HSE06 gives Cl on O's site in amorphous Ga2O3 (at an O site originally bonded to Ga at 1.81 Å, Ga at 1.87 Å, Ga at 1.92 Å) (remark: a learned potential made the glass; not checked against measurements; one site in one model) a Fermi level, counted upwards from the conduction band minimum, at which the ion takes two electrons and parts into a neutral O vacancy and a distant ion (charge +1) of -0.69 eV. r2SCAN predicts that F on O's site in amorphous In-Ga oxide (In:Ga = 1:2) (at an O site originally bonded to Ga at 1.94 Å, Ga at 1.97 Å, In at 2.19 Å) (remark: a learned potential made the glass; not checked against measurements; one site in one model) has a Fermi level, counted upwards from the conduction band minimum, at which the ion takes two electrons and parts into a neutral O vacancy and a distant ion (charge +1) of 1.10 eV. HISS gives F on O's site in amorphous In-Ga-Zn oxide (In:Ga:Zn = 3:2:1) (at an O site originally bonded to Ga at 1.85 Å, Ga at 1.97 Å, In at 2.25 Å, In at 2.63 Å) (remark: a learned potential made the glass; not checked against measurements; one site in one model) a Fermi level, counted upwards from the conduction band minimum, at which the ion takes two electrons and parts into a neutral O vacancy and a distant ion (charge +1) of 0.29 eV. HISS predicts that Cl on O's site in amorphous In-Ga-Zn oxide (In:Ga:Zn = 4:2:3) (at an O site originally bonded to In at 2.05 Å, In at 2.10 Å, In at 2.11 Å) (remark: a learned potential made the glass; not checked against measurements; one site in one model; includes a lasting rearrangement of the glass) has a Fermi level, counted upwards from the conduction band minimum, at which the ion takes two electrons and parts into a neutral O vacancy and a distant ion (charge +1) of 0.29 eV. HISS gives one F atom replacing one O atom in a-In$_2$O$_3$ (on a threefold-coordinated O site with In neighbors at 2.09, 2.10 and 2.17 Å in the pristine host) (remark: a learned potential made the glass; not checked against measurements; one site in one model) a Fermi level, counted upwards from the conduction band minimum, at which the ion takes two electrons and parts into a neutral O vacancy and a distant ion (charge +1) of 1.03 eV. DD-PBE0 predicts that F occupying the oxygen site in amorphous 2:1:1 In-Ga-Zn oxide (O site, original bond lengths 1.98 Å (Zn) and 2.07, 2.15, 2.28 Å (In)) (remark: a learned potential made the glass; not checked against measurements; one site in one model) has a Fermi level, counted upwards from the conduction band minimum, at which the ion takes two electrons and parts into a neutral O vacancy and a distant ion (charge +1) of 0.15 eV. HSE06 predicts that one F atom replacing one O atom in amorphous In-Ga oxide (In:Ga atomic ratio 1:5) (on a threefold-coordinated O site with Ga neighbors at 1.80, 1.85 and 1.95 Å in the pristine host) (remark: a learned potential made the glass; not checked against measurements; one site in one model) has a Fermi level, counted upwards from the conduction band minimum, at which the ion takes two electrons and parts into a neutral O vacancy and a distant ion (charge +1) of -0.07 eV. DD-PBE0 predicts that a substitutional fluorine impurity (F_O) in amorphous InGaZnO$_4$ prepared by melt quenching at 270 K/ps (on O site, pre-defect bond distances to Ga/In/In = 1.82/2.14/2.32 Å) (remark: a learned potential made the glass; not checked against measurements; one site in one model) has a Fermi level, counted upwards from the conduction band minimum, at which the ion takes two electrons and parts into a neutral O vacancy and a distant ion (charge +1) of 0.03 eV. HSE06 (relaxed in HSE06) gives one F atom replacing one O atom in amorphous In-Zn oxide (In:Zn atomic ratio 1:5) (site: O, original bond lengths: O–Zn 2.00 and 2.11 Å, O–In 2.15 and 2.21 Å) (remark: a learned potential made the glass; not checked against measurements; one site in one model) a Fermi level, counted upwards from the conduction band minimum, at which the ion takes two electrons and parts into a neutral O vacancy and a distant ion (charge +1) of 0.66 eV.